LiThNSe (R-3m, #166) | DFT (r2SCAN) | lowest zone-centre optic mode frequency (negative when imaginary): 83.18 1/cm
TaNb5In2 (I4/mmm) | DFT (r2SCAN) | lowest zone-centre optic mode frequency (negative when imaginary): 86.42 1/cm
CdAu₅Al (P4/mmm, #123) | DFT-PBEsol | lowest zone-centre optic mode frequency (negative when imaginary): 57.95 1/cm | ρph(300 K) in the ab plane: 9.041 μΩ cm | c-axis resistivity due to electron-phonon scattering at 300 K: 8.093 μΩ cm | λep: 0.420 | electron mean free path (EMFP) at 300 K: 11.90 nm
Zn4SeS3Br4 (P1) | r2SCAN+D3(BJ) | lowest zone-centre optic mode frequency (negative when imaginary): 40.92 1/cm | one-third of the trace of the high-frequency dielectric tensor: 4.820 | directionally averaged long-wavelength refractive index: 2.195
Ni3Sn (I4/mmm) | DFT-PBEsol | lowest zone-centre optic mode frequency (negative when imaginary): 160.8 1/cm
AgSbSe (Pnma, #62) | DFT-PBEsol | lowest zone-centre optic mode frequency (negative when imaginary): 16.43 1/cm | lattice thermal conductivity at 300 K, averaged over x, y and z: 1.049 W/mK | average κL at 300 K (isotopically pure): 1.052 W/mK
Na3In2GaO6 (P-31m), -2% uniaxial strain along [0001] | DFT-PBEsol | lowest zone-centre optic mode frequency (negative when imaginary): 87.41 1/cm | one-third of the trace of the high-frequency dielectric tensor: 3.824 | directionally averaged long-wavelength refractive index: 1.956 | extraordinary minus ordinary refractive index: -0.233
Ti₄TaPd₃ (P4/mmm, #123) | DFT-PBEsol | lowest zone-centre optic mode frequency (negative when imaginary): 57.81 1/cm
SrLaCuIn (F-43m, #216) | DFT-PBEsol | lowest zone-centre optic mode frequency (negative when imaginary): 50.95 1/cm
Al₅C₃N (P6₃mc, #186) | DFT (r2SCAN) | lowest zone-centre optic mode frequency (negative when imaginary): 84.47 1/cm | one-third of the trace of the high-frequency dielectric tensor: 6.477 | directionally averaged long-wavelength refractive index: 2.545
zinc-blende CdTe (F-43m), +2% biaxial strain in the (110) plane | DFT-PBEsol | lowest zone-centre optic mode frequency (negative when imaginary): 133.3 1/cm | lattice thermal conductivity at 300 K, averaged over x, y and z: 6.187 W/mK | average κL at 300 K (isotopically pure): 6.308 W/mK [lab value: unstrained CdTe (F-43m): thermal conductivity 6.28 W/(m K)]
Zr₄LiZn₃ (P4/mmm, #123) | PET-OMat-S (machine-learned potential) | lowest zone-centre optic mode frequency (negative when imaginary): 67.67 1/cm
ilmenite-type MgGeO₃, (10-10) plane strained biaxially by -3% | DFT (r2SCAN) | lowest zone-centre optic mode frequency (negative when imaginary): 212.6 1/cm
Y₂ZrO₃ (I4/mmm, #139), constrained to the Y₂ZrN₃ lattice | DFT (r2SCAN) | lowest zone-centre optic mode frequency (negative when imaginary): 111.3 1/cm
Ga₂B₄As₃Sb₃ (P3m1, #156) | DFT-PBEsol | lowest zone-centre optic mode frequency (negative when imaginary): 46.68 1/cm | lattice thermal conductivity at 300 K, averaged over x, y and z: 39.04 W/mK | in-plane (⊥ c) lattice thermal conductivity at 300 K: 48.52 W/mK | average κL at 300 K (isotopically pure): 41.26 W/mK
TiTaWPt (F-43m) | hybrid DFT (HSE06) | lowest zone-centre optic mode frequency (negative when imaginary): 144.0 1/cm
Cu₃Ir₄Ge₂ (P-3m1, #164) | MACE-MPA-0 (machine-learned potential) | lowest zone-centre optic mode frequency (negative when imaginary): 68.74 1/cm
NaH₂N (P-42₁m, #113), (001) plane strained biaxially by -1.5% | PET-OMat-S+D3(BJ) (machine-learned potential) | lowest zone-centre optic mode frequency (negative when imaginary): 146.7 1/cm
Mn₂CoGe (F-43m, #216), (001) plane strained biaxially by -1% | DFT (r2SCAN) (remark: doubtful: the run may have ended in a false, metastable or unconverged electronic or spin state) | lowest zone-centre optic mode frequency (negative when imaginary): 154.1 1/cm
HfNbMo₂ (P4/mmm, #123) | hybrid DFT (HSE06) | lowest zone-centre optic mode frequency (negative when imaginary): 93.92 1/cm
Pt₃Ag₂Cu (P-3m1, #164) | DFT-PBEsol | lowest zone-centre optic mode frequency (negative when imaginary): 35.20 1/cm | ρph(300 K) in the ab plane: 3.276 μΩ cm | c-axis resistivity due to electron-phonon scattering at 300 K: 4.601 μΩ cm | λep: 0.162 | electron mean free path (EMFP) at 300 K: 27.43 nm
Ag₂CaSnCl₆ (R3, #146), constrained to the Ag₂PbSnCl₆ lattice | DFT-PBEsol | lowest zone-centre optic mode frequency (negative when imaginary): 31.03 1/cm | one-third of the trace of the high-frequency dielectric tensor: 4.037 | directionally averaged long-wavelength refractive index: 2.009 | extraordinary minus ordinary refractive index: -0.060
ZrSe2 (R-3m) | BEEF-vdW | lowest zone-centre optic mode frequency (negative when imaginary): 89.10 1/cm
BeScAlSe₄ (I-4, #82), constrained to the BeGaAlSe₄ lattice | DFT (r2SCAN) | lowest zone-centre optic mode frequency (negative when imaginary): 72.88 1/cm | one-third of the trace of the high-frequency dielectric tensor: 5.993 | directionally averaged long-wavelength refractive index: 2.448 | extraordinary minus ordinary refractive index: 0.020